DFT results

ωB97M-V/SMD//B3LYP-D4 gives the second transition state in the aqueous cleavage of the Si-O bond of Si(OSiH3)2(OH)-OH (a cluster model of SiO2) by H3PO4 (3 further explicit waters, etchant at 1 mol/L, associative path; at this point: H transfer) a Si-O WBO (bond to leaving group) of 0.62, a charge of the central Si in Knizia's intrinsic atomic orbital scheme of 1.88 e and an IAO charge on the leaving O of -0.80 e.